Relaxed structures from a DFT study of Mn on Ga's site next to P on N's site in GaN (P63mc)

They can include metastable forms, forms that only their symmetry keeps from distorting, and reference structures, such as a clean host or a free molecule. Many lattices were held, and may come from another functional. Learned potentials proposed many of the starting structures, and made any amorphous part.

A supercell with the defect (77 Ga, 1 Mn, 77 N and 1 P atoms, net moment 4 μB), relaxed in HSE06:
156
Lattice="11.1438 -2.7574 5.1846 -1.592 -8.2721 10.3692 6.3679 -5.5148 -10.3692" pbc="T T T"
N 8.003 -6.506 -8.418
Ga 6.362 -7.347 -7.783
N 9.548 -7.361 -5.825
N 12.707 -7.357 -5.828
N 6.363 -7.344 -5.83
N 4.748 -4.61 -5.811
Ga 6.378 -9.182 -5.199
Ga 4.767 -6.449 -5.176
Ga 7.959 -6.447 -5.179
Ga 11.131 -6.436 -5.185
N 6.391 -9.173 -3.253
N 6.364 -3.68 -3.264
N 15.868 -9.262 -3.233
N 9.548 -9.192 -3.229
N 12.718 -9.199 -3.231
N 4.773 -6.439 -3.229
N 7.953 -6.43 -3.232
N 11.106 -6.431 -3.234
N 14.236 -6.436 -3.232
N 3.182 -3.681 -3.23
Ga 14.289 -10.156 -2.593
Ga 7.96 -10.11 -2.59
Ga 11.132 -10.118 -2.591
Ga 4.784 -10.035 -2.63
Ga 15.727 -7.459 -2.559
Ga 9.533 -7.355 -2.588
Ga 12.673 -7.36 -2.59
Ga 6.369 -7.343 -2.588
Ga 4.779 -4.598 -2.605
Ga 7.956 -4.59 -2.608
N 6.493 -12.937 -0.697
N 4.78 -9.967 -0.696
N 4.786 -4.597 -0.651
N 7.963 -4.586 -0.655
N 7.96 -10.112 -0.635
N 11.141 -10.111 -0.637
N 14.316 -10.114 -0.64
N 9.55 -7.353 -0.636
N 12.723 -7.355 -0.636
N 3.169 -7.322 -0.639
N 6.383 -7.327 -0.642
N 11.145 -4.6 -0.647
N 3.202 -1.862 -0.643
Mn 4.779 -11.947 -0.503
Ga 7.987 -11.957 -0.002
Ga 11.159 -11.948 0.001
Ga 14.322 -11.948 -0.009
Ga 3.183 -9.164 -0.002
Ga 6.376 -9.167 -0.001
Ga 9.55 -9.191 0.003
Ga 12.729 -9.191 0.003
Ga 4.779 -6.431 -0.008
Ga 7.966 -6.418 -0.004
Ga 11.137 -6.434 0.004
Ga 14.31 -6.431 0.008
Ga 3.194 -3.689 -0.008
Ga 6.372 -3.677 -0.008
Ga 9.555 -3.682 -0.017
Ga 1.612 -0.935 -0.004
P 4.774 -11.95 1.738
N 9.561 -14.711 1.949
N 14.321 -11.931 1.936
N 7.981 -6.412 1.948
N 3.198 -3.703 1.946
N 6.376 -3.676 1.948
N 9.557 -3.69 1.93
N 8.05 -11.95 1.955
N 11.18 -11.942 1.955
N 9.558 -9.188 1.957
N 12.732 -9.183 1.954
N 3.144 -9.115 1.953
N 6.412 -9.119 1.955
N 1.568 -6.409 1.955
N 4.782 -6.427 1.95
N 11.145 -6.431 1.956
Ga 6.557 -12.974 2.626
Ga 9.613 -12.874 2.596
Ga 12.754 -12.867 2.596
Ga 7.966 -10.109 2.593
Ga 11.147 -10.107 2.594
Ga 14.319 -10.098 2.597
Ga 4.777 -9.894 2.626
Ga 9.556 -7.351 2.593
Ga 3.162 -7.299 2.589
Ga 6.394 -7.305 2.594
Ga 12.732 -7.349 2.595
Ga 1.586 -4.579 2.585
Ga 4.788 -4.599 2.591
Ga 7.966 -4.59 2.594
Ga 11.146 -4.594 2.592
Ga 3.216 -1.883 2.591
Ga 6.367 -1.842 2.591
N 14.206 -15.692 4.486
N 1.596 -10.113 4.541
N 7.96 -10.11 4.548
N 11.141 -10.109 4.549
N 6.366 -7.353 4.548
N 9.552 -7.354 4.547
N 3.183 -7.344 4.542
N 12.73 -7.343 4.547
N 1.595 -4.588 4.536
N 4.773 -4.599 4.544
N 7.943 -4.617 4.544
N 11.142 -4.589 4.547
N 6.394 -12.879 4.56
N 9.563 -12.869 4.552
N 12.742 -12.868 4.551
N 4.774 -10.083 4.559
Ga 4.774 -11.95 5.141
Ga 12.712 -14.714 5.181
Ga 7.977 -11.942 5.195
Ga 11.152 -11.946 5.191
Ga 3.172 -9.179 5.191
Ga 6.378 -9.186 5.195
Ga 9.553 -9.19 5.186
Ga 12.725 -9.176 5.185
Ga 1.598 -6.422 5.173
Ga 4.777 -6.433 5.184
Ga 7.958 -6.443 5.187
Ga 11.14 -6.426 5.185
Ga 3.187 -3.68 5.187
Ga 6.364 -3.679 5.181
Ga 9.532 -3.688 5.181
N 7.962 -11.941 7.144
N 11.14 -11.943 7.145
N 3.18 -9.19 7.139
N 6.367 -9.202 7.144
N 9.549 -9.192 7.142
N 7.949 -6.466 7.14
N 1.615 -6.424 7.119
N 4.778 -6.438 7.135
N 11.134 -6.429 7.141
Ga 0.065 -7.389 7.738
Ga 9.549 -12.869 7.772
Ga 12.735 -12.866 7.772
Ga 1.597 -10.121 7.78
Ga 4.771 -10.121 7.763
Ga 7.964 -10.107 7.786
Ga 11.137 -10.106 7.783
Ga 3.194 -7.354 7.78
Ga 6.358 -7.367 7.775
Ga 9.551 -7.358 7.782
N 4.779 -10.117 9.716
N 7.969 -10.104 9.746
N 11.141 -10.107 9.746
N 3.217 -7.356 9.728
N 6.373 -7.355 9.722
N 9.556 -7.356 9.745
Ga 11.144 -11.958 10.354
Ga 3.19 -9.195 10.361
Ga 6.36 -9.189 10.353
Ga 9.555 -9.188 10.396
N 11.15 -11.972 12.301
N 6.352 -9.181 12.301
N 9.558 -9.187 12.401
Ga 7.905 -10.141 12.92
